Compound  Symmetry  Case  Functional  Remark  Vacuum work function [eV]  experiment
HfSn2STe3Se2  -  sheet  DFT (PBEsol)  doubtful  5.2  -
Ga$_{2}$Ta$_{3}$ (100) surface  P4/mbm  thickness t = 3.4 Å  RPBE  -  4.3  -
WC-type MoC (11$\bar{2}$0) surface  -  thickness t = 8.7 Å  DFT (PBE)  -  4.2  MoC (phase not stated): work function 3.8 eV
Ta$_{2}$TiC$_{3}$ (001) surface  Immm  thickness t = 9.3 Å  DFT (r2SCAN)  -  4.0  -
cubic Mg$_{2}$Ge (311) surface  -  thickness t = 9.6 Å  LAK  -  4.0  -
marcasite-type FeP$_{2}$ (010) surface  -  thickness t = 8.4 Å  DFT (PBEsol)  doubtful  5.2  -
Zr$_{3}$N$_{2}$ (0001) surface  R$\bar{3}$c  thickness t = 5.2 Å  DFT (PBE)  -  4.4  -
CuBiOTe  P4/nmm  (100) surface, 4.1 Å film  DFT (PBE)  -  3.8  -